Calculated properties

Al₂PAs (P4̄m2) by DFT-PBEsol -> lattice parameter a 3.943 angstrom, unit-cell parameter c 11.14 angstrom, D_calc 3.065 g/cm^3, mean nearest-neighbor separation 2.407 angstrom, shortest P–neighbor distance in the first coordination shell 2.384 angstrom, maximum first-shell P–neighbour separation r_max 2.385 angstrom